Calculated properties

We ran DD-PBE0 on HSE06 geometries on a Hᵢ-Va_O pair in α-alumina in No. 167 (charge 0, spin 1/2, about C1 symmetry, nucleus: Al with 1 H at 1.65 Å and 5 O at 1.85 to 2.00 Å, 3.43 Å from the atom with the most spin) (remark: this charge is never the stable one) and found that its aluminum-27 nuclear quadrupole coupling eQV_zz/h is -6.14 MHz and its Voronoi atomic spin population ρ is 0.044 electrons. When O on N's site next to interstitial H in wurtzite AlN in P63mc (charge +1, spin 1/2, about Cs symmetry, nucleus: Al with 4 N at 1.88 to 1.90 Å, 4.01 Å from the atom with the most spin) is calculated with PBEsol on HSE06 geometries (remark: this charge is never the stable one), the aluminum-27 nuclear quadrupole coupling eQV_zz/h is 1.90 MHz and the Voronoi atomic spin population ρ is 0.010 electrons.